Simulation summary

diffusion of the pair of substitutional S and a vacancy on Si sites along the Σ5 (310)[001] symmetric tilt grain boundary in fluorite NiSi2 by DFT (PBEsol) (remark: not checked against measurements) -> segregation energy relative to the same defect in bulk NiSi2 (negative = favourable) -0.93 eV